Simulation summary

MgZnO2 in R3m was studied in r2SCAN+D3(BJ)-ATM, where its V/N equals 11.7 Å³ per atom.
Experimentally, unstrained LiBr (NaCl structure, Fm-3m) has a band gap of 7.95 eV. lithium bromide in I4/mmm (in the LiCl lattice) was studied in HSE06@PBE, where its computed energy gap equals 6.08 eV.
Within PBEsol, stannite-type Cu2CoSiS4 (remark: not the ground state) is found to have a net spin moment of 0.37 μB per atom.
Within Tersoff (force field), ordered Si0.5Ge0.5 in Pm (uniaxially strained by -1.6% along [010]) is found to have an energy relative to the unstrained structure of 2.398 meV per atom and a σ_uniaxial (tensile > 0) of -2.257 GPa.